First-principles data

1. Hf$_{2}$Zr$_{2}$C$_{3}$P in R$\bar{3}$m: optB88-vdW heat of formation -1.1 eV atom⁻¹
2. In2NiSn in P4/mmm: PBE density 7.987 g cm⁻³, mean nearest-neighbor separation 2.855 Å, unit cell dimension a 3.166 Å, unit cell dimension c 8.440 Å, mean distance d$_{avg}$ of the 12 nearest atoms from the Ni site 2.890 Å